Computed values

According to harmonic transition-state theory on RPBE//rev-vdW-DF2, the elementary step SiI<sub>2</sub>* → SiI* + I* at the Si/Ti-terminated (0001) surface of Ti<sub>5</sub>Si<sub>3</sub> (remark: the program warned about an electronic state; further bonds break past the saddle) has a log₁₀ of the forward rate constant k<sub>f</sub> (s⁻¹) at 200 °C of 1.5, a log₁₀ of the forward rate constant k<sub>f</sub> (s⁻¹) at 300 °C of 3.5, a log₁₀ of the forward rate constant k<sub>f</sub> (s⁻¹) at 400 °C of 4.9, a log10 of the backward rate constant in site⁻¹ s⁻¹ at 300 °C and unit coverages of -3.7 and a common logarithm of the reaction probability per molecule striking the surface from the gas at 300 °C of 0.0.
According to r²SCAN, antipolar o-ZrO<sub>2</sub> (Pbca) with 6.25% La cation substitution compensated by 1.56% vacancies on the O sublattice (epitaxial constraint: polar phase (001), biaxial strain -3%, orientation of lowest energy for this phase, 1 SQS, Zr<sub>30</sub>La<sub>2</sub>O<sub>63</sub>) (remark: not checked against measurements) has a computed band-gap energy (counting any defect levels) of 4.03 eV.